compound & space group & system & theory & result \\
\hline
stannite Cu$_2$HgSiTe$_4$ & - & temperature: 900, bands: hse06, carriers: electrons, doping: 19 & AMSET without the carriers' screening of phonons (r²SCAN's bands fitted to HSE06's, with spin-orbit coupling) & share of polar phonons in the pure crystal's scattering of electrons at 900 K 81 %; rate at which polar phonons scatter electrons in the pure crystal at 900 K 51.9 per ps; conductivity with 10¹⁹ electrons per cm³ at 900 K by AMSET 186 S/cm; Seebeck coefficient with 10¹⁹ electrons per cm³ at 900 K by AMSET -303 μV/K \\
PaVO5 & Pbcm & - & HSE & calculated band gap 3.15 eV \\